cubic Laves phase YAl2; DFT-PBEsol; average DOS within approximately ±0.2 eV of the Fermi level: 0.595 states/eV per atom
LiLaW2O8 in I-4; RPBE (remark: doubtful: it includes the strain energy of another functional's geometry); formation energy per atom: -2.45 eV per atom
Fe3NiB2 in Fmm2, -3% uniaxial strain along [001]; revTPSS; magnetization M: 1.04 μB per atom
Nb3TiC3Si in P3m1; DFT-PBE; volumetric mass density: 6.559 g/cm^3; nearest-neighbor distance averaged over all atoms: 2.250 angstrom; lattice parameter a: 3.145 angstrom; unit-cell parameter c: 23.10 angstrom; mean distance between the Ti site and its first-shell neighbors: 2.183 angstrom
WMoTe4, sheet, +0.8% biaxial strain in its plane; DFT-r2SCAN; VBM depth below vacuum: 4.99 eV
Sn4Se5S3 in Cm, +1% uniaxial strain along [100], other dimensions held; HSE06@PBE; computed minimum direct band gap: 1.049 eV
Hf2Zr3O10 in I4/mmm; DFT-r2SCAN; computed minimum direct band gap: 4.045 eV
CuPO2 in P4mm; DFT-r2SCAN; average DOS within approximately ±0.2 eV of the Fermi level: 0.252 states/eV per atom; mean Fermi speed: 6.403 10⁵ m/s
BiSbSe3, sheet; HSEsol; computed band gap: 1.08 eV
In5Sb4Bi in R3m; PET-OMAD-S+D3(BJ) (machine-learned potential); second-order elastic constant C44: 17.20 GPa; Hill-averaged Poisson ratio: 0.299; longitudinal sound velocity vl (polycrystalline): 3.304 km s⁻¹; polycrystalline transverse sound velocity: 1.771 km s⁻¹; Debye temperature ΘD from the average sound velocity: 181.8 K
Hf2TiSe6 in P-3m1; r2SCAN+rVV10; formation energy per atom: -1.45 eV per atom
Li2BiGaO4 in P-3m1; DFT (LDA) (remark: without LO-TO splitting); highest-frequency Γ mode without LO–TO splitting: 930 cm⁻¹
C11b Cr2Al in I4/mmm; LAK; average volume per atom: 12.7 Å^3/atom
rock salt SrO in Fm-3m; rigid-ion Morse (force field); energy relative to the P63/mmc phase: -89.19 meV per atom
ordered Y2Al0.5Ga0.5N3 in Cm; HSE03; computed minimum direct band gap: 2.866 eV
Mg2ZnSTe2 in P3m1; DFT-PBE (remark: without LO-TO splitting); highest-frequency Γ mode without LO–TO splitting: 355 cm⁻¹